DFT results

1. tetragonal (P42/nmc) HfO2:Co with Co at a cation-site fraction of 9.38% and compensating V_O at an O-site fraction of 4.69%, relaxed lattice parameters and positions (zero stress), one Hf29Co3O61 SQS, no configurational averaging: PBEsol (remark: the same calculation in r2SCAN+rVV10 missed its lab check; the tetragonal cell is distorted, and is tetragonal only on average) energy relative to the polar Pca21 phase -30.2 meV per formula unit
2. amorphous HfO2 surface with an OH density of 6.7 nm⁻², reaction [C6H13S]* + HfCp(NMe2)3 → NMe2* + [C6H13S]Hf(C5H5)(NMe2)2 (HfCp(NMe2)3 = (cyclopentadienyl)tris(dimethylamido)hafnium) at a full inhibitor layer of hexanethiol (bound by HexSH + OH* → C6H13S* + H2O; 4.2 per nm²), 1.19 nm² surface unit cell: HSE06-D3(BJ)//r2SCAN+rVV10 (remark: not checked against measurements; a higher saddle may lie on the way; from a constrained structure, not a true saddle; one patch of a glass that a learned potential made) transition-state energy (relative to the separated reactants) 2.19 eV, activation barrier (from the adsorbed state) 2.91 eV
3. reaction C2HF5⁺(g) → CF3⁺(g) + CHF2(g), parent molecule: pentafluoroethane: ωB97M-V//ωB97X-D3(BJ) (remark: not checked against measurements) dissociation energy at 0 K 1.16 eV
4. clean ruthenium (0001) surface, full inhibitor layer of chlorotrimethylsilane (bound by SiMe3Cl → SiC3H8Cl* + ½ H2), supercell area 1.57 nm², surface density 1.9 molecules per nm²: r2SCAN+rVV10 (remark: this method missed its lab check on layers' densities and losses; a denser layer of further products may form; a molecule has in effect broken; another form might fill its gaps; other bonds change too) reaction energy of putting back the most weakly held molecule 0.58 eV
5. reaction RuH2Cl⁺(g, rearranged) → RuH2(g) + Cl⁺(g): ωB97M-V//ωB97X-D3(BJ) (remark: not checked against measurements; a ground state's spin is unsure) dissociation energy at 0 K 8.14 eV
6. clean NiSi(010) slab (Miller indices referred to the Pnma cell with b shortest), surface Si atom (bonded to 4 Ni and Si, and to C of the adsorbate; 0.1 Å above the adsorbate-free surface's top heavy atom) beside reacted acetic acid (split into C2H3O (on Ni and Si) and OH (on Si)), adsorption density 0.89 nm⁻²: RPBE ΔSCF on r2SCAN+rVV10 geometries (remark: its lab check passed, but had no case like this; the thin slab distorts; the surface is metastable, as it has a lower form; other products may be lower) core-level Si 2p3/2 binding energy (from the Fermi level, calibrated to one measured line) 99.07 eV, core-level Si 2p3/2 binding-energy shift (relative to the substrate's own line) -0.60 eV
7. fcc Al(111) under a graphene monolayer, lateral cell area of 111 Å²: r2SCAN (remark: not checked against measurements) fraction of reflected electrons that keep their in-plane wavevector 1, fraction of electrons reflected into another band 0.03
8. an isolated pair of neutral Fe and Br atoms, lowest electronic state found, the interaction energy over the bare nuclei's repulsion: scalar-relativistic r2SCAN (remark: not checked against measurements) screening function (1.2 Å apart) 0.00374, screening function (1.3 Å apart) 0.00246, screening function (1.4 Å apart) 0.00155, screening function (1.5 Å apart) 0.000889, screening function (1.6 Å apart) 0.000411, screening function (1.8 Å apart) -0.000174
9. amorphous In-Ga-Zn-O (In:Ga:Zn = 2:1:2), O atom (bonded to 1 In, 1 Ga and 1 Zn; 2.37 Å from the defect) at an O vacancy holding two H (charge 0; as two H on metals; the missing O was bonded to 1 In, 1 Ga and 2 Zn; nearest metals Zn at 2.0 Å, Zn at 2.0 Å, Ga at 2.5 Å, In at 2.8 Å and Zn at 3.1 Å): r2SCAN (remark: such values missed their lab check; a learned potential made the glass; includes a lasting rearrangement of the glass) quadrupole coupling C_Q of ¹⁷O 5.44 MHz, field-gradient asymmetry η 0.01
10. titanium cluster containing 2 atoms, supported on tungsten(110), best structure from the search, no reaction with the substrate: PBEsol (remark: the same calculation in r2SCAN+rVV10 missed its lab check) binding energy per atom against isolated adatoms (positive if bound) 0.16 eV, energy to detach one atom as an isolated adatom 0.32 eV, energy per atom relative to the bulk metal -0.18 eV, binding energy per atom against free atoms (positive if bound) 6.00 eV
11. amorphous In-Ga-Zn-O (In:Ga:Zn = 4:2:3), O atom (bonded to 1 In, 1 Ga and 1 Zn; 3.67 Å from the defect) at interstitial H (charge -1; as H on metal; nearest metals In at 1.8 Å, Zn at 1.8 Å, Ga at 2.8 Å, In at 2.9 Å and Zn at 3.0 Å): r2SCAN (remark: not checked against measurements; a learned potential made the glass; usually not the lowest form at this charge; without the cell's charged background, about 0.2 eV higher per unit of positive charge; with the core hole its sign may differ) initial-state O 1s binding-energy shift (relative to its element's mean in the defect-free film) -0.09 eV, initial-state O 1s binding-energy shift (relative to the same atom without the defect) 0.00 eV
12. low-density a-InGaZnO4 (ρ = 5.24 g/cm³), O atom (bonded to 2 Ga and 1 Zn at 1.81 to 1.97 Å), pristine, quenched model 3: r2SCAN with semicore states (remark: such values missed their lab check; a learned potential made the glass) quadrupole coupling C_Q of ¹⁷O 5.19 MHz
13. pair of neutral Mg and Re atoms in vacuum, screened-to-unscreened ratio of the internuclear potential, for the lowest state found: scalar-relativistic r2SCAN (remark: not checked against measurements) screening function (0.25 Å apart) 0.165, screening function (0.3 Å apart) 0.126, screening function (0.35 Å apart) 0.0978, screening function (0.4 Å apart) 0.0778, screening function (0.45 Å apart) 0.0626, screening function (0.5 Å apart) 0.0505
14. Cl substituting for Al at the coincidence interface of NiAl(110) with Si-terminated 3C-SiC(111), one solute atom per 1.16 nm², matched at 10:14 surface cells, rotated by 10.9°, SiC strained by 1.4% and -0.6%: r2SCAN (remark: not checked against measurements; an idealized interface, with no sites tried inside the SiC) segregation energy from a substitutional site in bulk NiAl (negative if bound) (most stable site) -2.84 eV
15. cubic zinc-blende AlN with 50% of the cations substituted by Er, relaxed lattice parameters and positions (zero stress), one Al24Er24N48 SQS, no configurational averaging: PBEsol (remark: the same calculation in HSE06 missed its lab check; 4f levels left out) theoretical band gap (counting any defect levels) 2.25 eV
16. gas-phase dissociative ionization e⁻ + LaMe → La + CH3⁺ + 2 e⁻: CCSD(T)//ωB97X-D3(BJ) (remark: not checked against measurements; spin-contaminated; an atom's spin-orbit lowering may be too small) thermochemical threshold energy at 0 K 12.46 eV
17. CNCO(ads) → CN(ads) + CO(ads) on Co(0001): optB88-vdW//rev-vdW-DF2 (remark: not checked against measurements) reaction energy (each species adsorbed separately) -1.07 eV
18. free-standing Hf0.5Zr0.5O2 slab (parent phase: polar orthorhombic Pca21, orientation: (001), cation layers: 6), polar axis c, Hf and Zr in alternate planes, 1×2 cell, with 2 × (OH⁻ added on the positive face and H⁺ added on the negative face), doped with 2 Y for Hf and 1 O vacancy per 53 Å² cell, dopants in the outermost cation layer at the polarization's positive face: r2SCAN on r2SCAN+rVV10 geometries (remark: not checked against measurements; includes a lasting rearrangement of the host) solution energy (taking up bixbyite Y2O3 and giving off monoclinic HfO2) -0.276 eV per Y
19. monoclinic ZrO2(010) slab contacted on both sides by TiN(001), with a surplus of 5.5 O atoms nm⁻², Ti atom (bonded to 1 O at 1.97 Å and 5 N at 2.08 to 2.18 Å; 4.2 Å from the defect's centre; in the electrode's outer plane) at H on O's site (2.0 Å into the monoclinic ZrO2(010) from the electrode's outer plane) in a stack: r2SCAN ΔSCF (remark: atoms' shifts narrowly missed their lab check; one small model of the interface; includes a wider rearrangement of the stack; atoms move off their sites) core-level Ti 2p binding-energy shift (relative to the same atom without the defect) -0.59 eV
20. rearranged bare (010)-oriented beta-Ga2O3 surface that has adsorbed 5.1 × 10¹⁴ HF molecules/cm², surface unit cell of 1.37 nm²: r2SCAN+rVV10 (remark: a rebuilt layer, which a real surface needn't reach; from a provisional projection) mean ICOHP of the intact back bonds to O before the modification (surface Ga bonded to 1 F of the added atoms) -4.67 eV, mean ICOHP of the intact back bonds to O after the modification (surface Ga bonded to 1 F of the added atoms) -5.14 eV
21. amorphous In-Zn-O with In:Zn = 5:1, O atom (bonded to 4 In at 2.10 to 2.37 Å), pristine, quenched model 2: r2SCAN (remark: such values missed their lab check; a learned potential made the glass) quadrupole coupling C_Q of ¹⁷O 2.83 MHz, field-gradient asymmetry η 0.34
22. methyl-functionalized amorphous SiO2 (model of SiOCH) with 2.8 Si-CH3/nm² and 1.4 OH/nm², reaction O-H* + Ru(EtCp)2 → O-Ru(EtCp)* + EtCpH (Ru(EtCp)2 = bis(ethylcyclopentadienyl)ruthenium) at a full inhibitor layer of butyl(dimethylamino)dimethylsilane (bound by SiMe2(nBu)(NMe2) + H* → SiC6H15* + C2H7N; 0.7 per nm²), 1.45 nm² surface unit cell: r2SCAN+rVV10 (remark: one patch of a glass that a learned potential made; the slab may have a lower form) Bader charge of the reacting O atom at the transition state -1.45 e, Bader charge of the reacting H atom at the transition state 0.42 e, Bader charge of the reacting Ru atom at the transition state 0.80 e, Bader charge of the reacting C atom at the transition state -0.19 e
23. gaseous RhF(OH)⁻, triplet, anion of: fluoro(hydroxo)rhodium: ωB97M-V//ωB97X-D3(BJ) (remark: the singlet is spin-contaminated, so the true gap is probably about twice this) electronic energy of the singlet relative to the triplet 0.36 eV
24. AlN, N monovacancy next to H in an interstitial position, charge -1, spin 1/2, about C1 symmetry, nucleus: N with 4 Al at 1.87 to 1.92 Å, 4.8 Å from the atom with the most spin: r2SCAN on HSE06 geometries (remark: in a test radical the isotropic part was over 25% off the all-electron value) isotropic ¹⁴N hyperfine coupling a 25.0 MHz, axial ¹⁴N hyperfine coupling b (A∥ = a + 2b) 2.05 MHz